With r²SCAN+rVV10, we obtain for the reaction Si-O + NH3 → Si-NH2 + H-O of one molecule with one Si-O bond in amorphous SiO_x network with stoichiometry x = 1.5 (represented by Si<sub>44</sub>O<sub>66</sub>) (at one 1.64 Å bond picked for a low transition state, with the attacked Si bonded to 3 O and 1 Si, and the leaving O to 2 Si at an angle of 141° to the bond, with the molecule beside it, before it reacts) (remark: the glass is a bond-switching model) a Bader effective charge of the Si being attacked of 2.84 e, a Bader charge on the leaving O atom of -1.64 e, an atoms-in-molecules (AIM) net charge of the molecule's nitrogen of -1.34 e and a Bader charge on the transferred H atom of 0.46 e.
With r²SCAN+rVV10, we obtain for the reaction Si-CH3 + H2S → Si-SH + CH4 of one molecule with one Si-CH3 bond in low-k organosilicate glass (SiCOH) with a 1:3 CH3:Si ratio (Si<sub>30</sub>C<sub>10</sub>O<sub>55</sub>H<sub>30</sub> supercell) (one bond picked for low TS energy, initial length 1.84 Å, attacked Si coordination: 3 O + 1 C, leaving C coordination: 3 H + 1 Si (109°, 111°, 112° to the bond), values for the product) (remark: the glass is a bond-switching model) a Bader effective charge of the Si being attacked of 3.14 e and an atoms-in-molecules (AIM) net charge of the molecule's sulfur of -0.65 e.
With r²SCAN+rVV10, we obtain for the reaction Si-Si + NH3 → Si-NH2 + H-Si of one molecule with one Si-Si bond in silicon-rich a-SiN:H ([H] = 13 at.%, cell composition Si<sub>52</sub>N<sub>56</sub>H<sub>16</sub>) (at one 2.37 Å bond picked as typical, with the attacked Si bonded to 2 N and 2 Si, and the leaving Si to 1 H, 2 N and 1 Si at angles of 100°, 114° and 119° to the bond, with the molecule beside it, before it reacts) (remark: the glass is a bond-switching model) a Bader effective charge of the Si being attacked of 1.54 e, a Bader charge on the leaving Si atom of 2.07 e, an atoms-in-molecules (AIM) net charge of the molecule's nitrogen of -1.22 e and a Bader charge on the transferred H atom of 0.41 e.
With r²SCAN+rVV10, we obtain for the reaction Si-O + H2 → Si-H + H-O of one molecule with one Si-O bond in compacted amorphous SiO<sub>2</sub> (final state, r(Si–O) = 1.65 Å before reaction, one bond chosen for a low product energy, attacked SiO_4, leaving OSi_2, angle to the bond 124°) (remark: the glass is a bond-switching model) a Bader effective charge of the Si being attacked of 3.12 e, a Bader charge on the leaving O atom of -1.47 e, an atoms-in-molecules (AIM) net charge of the molecule's attacking hydrogen of -0.66 e and a Bader charge on the transferred H atom of 0.66 e.
With r²SCAN+rVV10, we obtain for the reaction Si-O + H2 → Si-H + H-O of one molecule with one Si-O bond in Si<sub>4</sub>O<sub>5</sub>N<sub>2</sub> in the amorphous state (transition state for one representative 1.62 Å bond, attacked Si coordinated to 3 O and 1 N, leaving O coordinated to 2 Si at 124° to that bond) (remark: a learned potential made the glass; the attacked bond doesn't fully break) a Bader effective charge of the Si being attacked of 3.17 e, a Bader charge on the leaving O atom of -1.54 e, an atoms-in-molecules (AIM) net charge of the molecule's attacking hydrogen of -0.62 e and a Bader charge on the transferred H atom of 0.59 e.
With r²SCAN+rVV10, we obtain for the reaction Si-C + HCl → Si-Cl + H-C of one molecule with one Si-C bond in hydrogen-free a-SiOC containing 9 at.% carbon (Si<sub>42</sub>C<sub>10</sub>O<sub>64</sub> cell) (product end of the path, representative 1.89 Å Si–C bond, Si with 3 O and 1 C, departing C with 4 Si at 107°, 114° and 117° to the bond) (remark: the glass is a bond-switching model) a Bader effective charge of the Si being attacked of 3.16 e, a Bader charge on the leaving C atom of -2.07 e, an atoms-in-molecules (AIM) net charge of the molecule's chlorine of -0.74 e and a Bader charge on the transferred H atom of -0.04 e.
Calculations on the reaction Si-H + H2S → Si-SH + H2 of one molecule with one Si-H bond in hydrogenated amorphous silicon carbide (a-SiC:H, 42 at.% H, Si<sub>40</sub>C<sub>44</sub>H<sub>60</sub> cell) (at one 1.48 Å bond picked as typical, with the attacked Si bonded to 1 H, 1 C and 2 Si, and the leaving H to 1 Si, in the product) with r²SCAN+rVV10 (remark: the glass is a bond-switching model) yield a Bader effective charge of the Si being attacked of 0.97 e and an atoms-in-molecules (AIM) net charge of the molecule's sulfur of -0.67 e.
Calculations on the reaction Si-C + HCl → Si-Cl + H-C of one molecule with one Si-C bond in Si<sub>40</sub>O<sub>40</sub>N<sub>18</sub>C<sub>10</sub>H<sub>14</sub> model of amorphous SiOCN with 11 at.% hydrogen (at one 2.02 Å bond picked as typical, with the attacked Si bonded to 2 O and 2 C, and the leaving C to 4 Si at angles of 100°, 110° and 122° to the bond, before the molecule comes) with r²SCAN+rVV10 (remark: the glass is a bond-switching model) yield a Bader effective charge of the Si being attacked of 2.97 e and a Bader charge on the leaving C atom of -2.73 e.
With r²SCAN+rVV10, we obtain for the reaction Si-Si + HBr → Si-Br + H-Si of one molecule with one Si-Si bond in amorphous SiOₓ with x = 1.75 (modelled as Si40O70) (at one 2.32 Å bond picked for a low transition state, with the attacked Si bonded to 3 O and 1 Si, and the leaving Si to 3 O and 1 Si at angles of 104°, 114° and 115° to the bond, at the transition state) (remark: the glass is a bond-switching model; other bonds change too) a Bader effective charge of the Si being attacked of 3.06 e, a Bader charge on the leaving Si atom of 2.92 e, an atoms-in-molecules (AIM) net charge of the molecule's bromine of -0.48 e and a Bader charge on the transferred H atom of -0.62 e.
Calculations on the reaction Si-O + HF → Si-F + H-O of one molecule with one Si-O bond in Na<sub>2</sub>Si<sub>2</sub>O<sub>5</sub> in the amorphous state (at one 1.58 Å bond picked for a low product, with the attacked Si bonded to 4 O, and the leaving O to 1 Si and 3 Na at angles of 98°, 104° and 114° to the bond, before the molecule comes) with r²SCAN+rVV10 (remark: a learned potential made the glass) yield a Bader effective charge of the Si being attacked of 3.18 e and a Bader charge on the leaving O atom of -1.61 e.
Calculations on the reaction Si-O + NH3 → Si-NH2 + H-O of one molecule with one Si-O bond in amorphous TiSi2O6 (at one 1.6 Å bond picked as typical, with the attacked Si bonded to 4 O, and the leaving O to 1 Si and 2 Ti at angles of 100° and 151° to the bond, at the transition state) with r²SCAN+rVV10 (remark: a learned potential made the glass; other bonds change too; the attacked bond doesn't fully break) yield a Bader effective charge of the Si being attacked of 3.23 e, a Bader charge on the leaving O atom of -1.39 e, an atoms-in-molecules (AIM) net charge of the molecule's nitrogen of -1.55 e and a Bader charge on the transferred H atom of 0.55 e.
Calculations on the reaction Si-C + CH3OH → Si-OCH3 + H-C of one molecule with one Si-C bond in organosilicate glass (SiCOH) with 25% of the bridging O atoms replaced by CH<sub>2</sub> (Si<sub>32</sub>C<sub>16</sub>O<sub>48</sub>H<sub>32</sub> supercell) (at one 1.84 Å bond picked for a low product, with the attacked Si bonded to 3 O and 1 C, and the leaving C to 2 H and 2 Si at angles of 106°, 111° and 117° to the bond, with the molecule beside it, before it reacts) with r²SCAN+rVV10 (remark: the glass is a bond-switching model) yield a Bader effective charge of the Si being attacked of 3.14 e, a Bader charge on the leaving C atom of -1.38 e, an atoms-in-molecules (AIM) net charge of the molecule's oxygen of -1.19 e and a Bader charge on the transferred H atom of 0.63 e.
Calculations on the reaction Si-O + NH3 → Si-NH2 + H-O of one molecule with one Si-O bond in amorphous ZrSiO4 (at one 1.64 Å bond picked as typical, with the attacked Si bonded to 4 O, and the leaving O to 1 Si and 2 Zr at angles of 113° and 132° to the bond, with the molecule beside it, before it reacts) with r²SCAN+rVV10 (remark: a learned potential made the glass; other bonds change too) yield a Bader effective charge of the Si being attacked of 3.22 e, a Bader charge on the leaving O atom of -1.52 e, an atoms-in-molecules (AIM) net charge of the molecule's nitrogen of -1.29 e and a Bader charge on the transferred H atom of 0.47 e.
Calculations on the reaction Si-O + HCl → Si-Cl + H-O of one molecule with one Si-O bond in HfSiO<sub>4</sub> in the amorphous state (reactant state with adjacent molecule, typical Si–O bond 1.65 Å, attacked Si with 4 O, leaving O bonded to 1 Si and 2 Hf, angles to the bond 125° and 137°) with r²SCAN+rVV10 (remark: a learned potential made the glass) yield a Bader effective charge of the Si being attacked of 3.24 e, a Bader charge on the leaving O atom of -1.48 e, an atoms-in-molecules (AIM) net charge of the molecule's chlorine of -0.37 e and a Bader charge on the transferred H atom of 0.36 e.
With r²SCAN+rVV10, we obtain for the reaction Si-CH3 + CH3OH → Si-OCH3 + CH4 of one molecule with one Si-CH3 bond in porous low-k organosilicate glass (SiCOH) with two methyl groups per three Si atoms (simulated as Si<sub>27</sub>C<sub>18</sub>O<sub>45</sub>H<sub>54</sub>) (before reaction, with the molecule sitting by one 1.84 Å bond taken as typical, where the attacked silicon bonds to 3 O and 1 C and the departing carbon to 3 H and 1 Si, making angles of 109°, 111° and 112° with the bond) (remark: the glass is a bond-switching model) a Bader effective charge of the Si being attacked of 3.15 e, a Bader charge on the leaving C atom of -0.72 e, an atoms-in-molecules (AIM) net charge of the molecule's oxygen of -1.18 e and a Bader charge on the transferred H atom of 0.62 e.
With r²SCAN+rVV10, we obtain for the reaction Si-O + HBr → Si-Br + H-O of one molecule with one Si-O bond in non-crystalline SiO<sub>2</sub> with 1 mol of OH per 6 mol of Si (simulation cell Si<sub>36</sub>O<sub>75</sub>H<sub>6</sub>) (in the pre-reactive complex for attack at Si in 4-fold O coordination, at a typical 1.59 Å bond to a leaving O that links 2 Si at an angle of 172°) (remark: the glass is a bond-switching model) a Bader effective charge of the Si being attacked of 3.26 e, a Bader charge on the leaving O atom of -1.65 e, an atoms-in-molecules (AIM) net charge of the molecule's bromine of -0.17 e and a Bader charge on the transferred H atom of 0.19 e.